{"compound": "Si", "system": "vanadium interstitial, charge 0, spin 5/2, about Td symmetry, nucleus: Si with 4 Si at 2.35 to 2.40 Å and 1 V at 2.72 Å, 2.72 Å from the atom with the most spin, mean of 6 alike", "method": "HSE", "remark": "the ground state is unsure", "Voronoi spin population of the atom [electrons]": 0.087, "s-projected spin magnetization within the atom's PAW sphere [electrons]": -0.004, "integrated p spin density inside the atomic PAW sphere [electrons]": 0.009, "Nd↑ − Nd↓ in the atom's PAW sphere [electrons]": 0.008}
{"compound": "3C-SiC", "space_group": "F-43m", "system": "vacancy of C next to a vacancy of Si, 3C polytype, charge -1, spin 1/2, about Cs symmetry, nucleus: Si with 4 C at 1.83 to 1.91 Å, 1.83 Å from the atom with the most spin", "method": "r2SCAN on HSE06 geometries", "Voronoi spin population of the atom [electrons]": 0.003}
{"compound": "monoclinic HfO₂", "space_group": "No. 14", "system": "Taᵢ, charge -2, spin 1/2, about C1 symmetry, nucleus: Hf with 7 O at 2.03 to 2.24 Å, 5.23 Å from the atom with the most spin", "method": "PBEsol on HSE06 geometries", "remark": "this charge is never the stable one", "Voronoi spin population of the atom [electrons]": 0.016}